Computed values

According to GGA-PBEsol, RuRhCo2 (No. 65) (+1.6% equibiaxial strain in (001)) has a total magnetic moment per atom of 0.51 μB per atom.
According to PBE+U, normal spinel ZnFe2O4 has a total magnetic moment per atom of 0.00 μB per atom.
At the r²SCAN level, InCoO3 (Pm-3m) shows a total magnetic moment per atom of 0.00 μB per atom.
According to GGA-PBEsol, ilmenite-type MnGeO3 (R-3) (-1% uniaxial strain along [0001]) has a total magnetic moment per atom of 0.00 μB per atom.